Computed values

α-cristobalite SiO2(101) with 2.4 OSiMe3 and 2.4 OH per nm², C atom (in C7H6O; bonded to H and 2 C; one of 5 alike) of reacted benzaldehyde (turned into C8H9O (with CH3 from the slab, on Si)), coverage 0.61 per nm²; HSE06 ΔSCF on r²SCAN+rVV10 geometries (remark: not checked against measurements; one of several forms of this termination; other products may be lower); core-level C 1s binding-energy shift (relative to C bonded to H and 2 C in gaseous benzaldehyde, a mean over 5 such atoms) -1.64 eV